DFT results

Task: estimate the r2SCAN meta-GGA result for neutral H$_{\mathrm{i}}$ in ordered Cd$_{0.5}$Zn$_{0.5}$S$_{0.25}$Se$_{0.75}$ (space group P3m1) (32-atom cell, chemical potentials of the pure elements).
Answer: E$_f$ 2.4 eV

Q: What does GGA-PBEsol give for a neutral Zn vacancy (site 6 of 6) in MgZn6Te7 (space group R3m) (42-atom cell, from the pure elements)?
A: The E$_f$ is 2.3 eV.